Simulation summary

Crystal & Space group & Case & Functional & Remark & Result \\
\hline
andalusite (Al2SiO5) & - & P-for-Si substitution & DD-RSH-CAM & - & transition level above valence band (+1/-1) 7.70 eV; transition level below conduction band (+1/-1) 1.69 eV \\
chalcopyrite BeSiN2 & I-42d, #122 & Be-on-Si antisite defect & hybrid DFT (HSE06) & - & transition level above valence band (+1/0) 0.90 eV; transition level below conduction band (+1/0) 3.97 eV; transition level above valence band (0/-1) 1.42 eV; transition level below conduction band (0/-1) 3.45 eV; transition level above valence band (-1/-2) 1.96 eV; transition level below conduction band (-1/-2) 2.90 eV \\
CdZn4Te4S & Imm2, #44 & neutral Te monovacancy, site 4d at 0 0.1 0.3, Te-rich & r2SCAN+rVV10 & - & unrelaxed formation energy 4.27 eV; change of net moment 0.0 μB \\
BaZn3V2O8(OH)2 & R-3m, #166 & Si-for-vanadium substitution & hybrid DFT (HSE06) & further charges may be stable; By its imaginary polar vibration the perfect crystal would distort at 0 K, and these numbers are for the undistorted form & transition level above valence band (+1/0) 0.65 eV; transition level below conduction band (+1/0) 4.01 eV; transition level above valence band (0/-1) 0.81 eV; transition level below conduction band (0/-1) 3.85 eV \\